Computed values

| Crystal | Symmetry | Case | Theory | Remark | Formation energy per atom [eV per atom] | experiment |
|---|---|---|---|---|---|---|
| Bi1 Nb6 Sb1 | Pm-3 | - | PBEsol | - | -0.19 | - |
| Mg2Hg3Se5 | Imm2 | - | RPBE | - | -0.77 | - |
| C2 Hf1 N1 Zr2 | P3m1 | - | PBEsol | - | -1.34 | - |
| RbIF2 | R-3m | - | SevenNet-0 (machine-learned potential) | - | -1.80 | - |
| Cd1 Se2 Sn1 | P-6m2 | - | r2SCAN+rVV10 | - | -0.33 | - |
| C2 Mo1 Nb2 Ti1 | Cm | - | MACE-MPA-0 (machine-learned potential) | - | -0.48 | - |
| K1 O6 Sc1 Zr2 | P4/mmm | - | LDA | doubtful: it includes the strain energy of another functional's geometry | -3.20 | - |
| PbMgBr2I2 | Pmm2 | - | MACE-MPA-0+D3(BJ) (machine-learned potential) | doubtful: it relaxed to a cell whose proportions differ from the given one's by over 8% | -1.18 | - |
| ordered Zr0.5Hf0.5O2 | P-4m2 | - | r2SCAN | doubtful: it includes the strain energy of another functional's geometry | -3.82 | - |
| SnWO5 | I4mm | - | PBEsol | doubtful: it includes the strain energy of another functional's geometry | -1.74 | - |
| In1 Te1 | P-6m2 | - | LDA | - | -0.32 | In1 Te1 (I4/mcm): formation enthalpy = -17.2 kcal/mol (298 K) |
| Ge2 Sb1 Sc1 Te5 | P3m1 | - | vdW-DF-C09 | - | -0.44 | - |
| Ba1 Ca1 O6 Sn2 | P4/mmm | - | LDA | doubtful: it includes the strain energy of another functional's geometry | -2.54 | - |
| Ge1 Te1 | P63/mmc | - | LAK | - | 0.17 | Ge1 Te1 (R3m): formation enthalpy = -33.5 kJ/mol |
| CdHg3S4 | P3m1 | - | PBEsol | doubtful | -0.28 | - |
| Mo4S2SeTe5 | P3m1 | - | rev-vdW-DF2 | - | -0.45 | - |
| Bi1 Pd1 Pt1 Sb1 | P3m1 | - | PBEsol | - | -0.36 | - |
| zinc blende BP | F-43m | - | PBE | - | -0.43 | formation enthalpy = -27.6 kcal/mol, or -0.598 eV/atom (cubic, 298 K) |
| Cl6 Eu4 O1 | P63mc | - | PBE+U | - | -2.95 | - |
| C1 Ge1 Pb2 | P3m1 | - | LDA | doubtful: it includes the strain energy of another functional's geometry | 1.07 | - |
| CrMnS2 | Imm2 | - | LDA | doubtful: it includes the strain energy of another functional's geometry | -0.36 | - |
| C3 Hf1 V1 W1 | P-3m1 | ordered P-3m1 structure with 33% unlike-atom pairs | PBE | - | -0.42 | - |
| Ga1 O2 Tl1 | P4mm | - | LDA | doubtful: it includes the strain energy of another functional's geometry | -1.15 | - |
| Ca1 O4 Zn3 | C2/m | - | LDA | - | -1.99 | - |
| C5 Ti6 | C2/m | - | PET-OMAD-S (machine-learned potential) | - | -0.94 | - |
| Ca2TiSnO6 | I4/m | - | SevenNet-0 (machine-learned potential) | - | -2.69 | - |
| Cu1 Zr1 | R-3m | - | SCAN | doubtful: it includes the strain energy of another functional's geometry | 0.19 | - |
| As1 Mo1 P1 Rb2 | Immm | - | SevenNet-0 (machine-learned potential) | - | -0.05 | - |
| Al7 Au3 Gd1 | R-3c | - | PBE+U | - | -0.52 | - |
| ordered Si0.5Ge2.5N4 | Pm | - | PET-OMat-S (machine-learned potential) | - | -0.27 | - |
| CuZnS2 | C2/m | - | PET-OMat-S (machine-learned potential) | - | -0.29 | - |
| ZnSnBi2 | R3m | - | LDA+SOC | doubtful: it includes the strain energy of another functional's geometry | 0.14 | - |